Simulation summary

1. Pnma NiGe(101) on P42/mnm GeO2(110): r²SCAN+rVV10 (remark: this method failed a lab check: work of separation) work of separation W_sep 1.40 J m⁻²
2. tetragonal MgSb2O6 (001)/tetragonal BaS3 (001) stack, coincidence cell 2: r²SCAN+rVV10 with HSE06 band edges VBO (MgSb2O6 relative to BaS3) -2.16 eV, CBO (MgSb2O6 relative to BaS3) -1.34 eV
3. hexagonal CdS (11-20)/triclinic Ca2V2O7 (101) stack: r²SCAN+rVV10 with HSE06 band edges VBO (CdS relative to Ca2V2O7) 1.76 eV, CBO (CdS relative to Ca2V2O7) -0.556 eV
4. vertical MoSe2/PtTeS heterostructure of monolayers: r²SCAN+rVV10 with HSE06 band edges (remark: this method failed a lab check: barrier for holes) VBO (PtTeS relative to MoSe2) -0.697 eV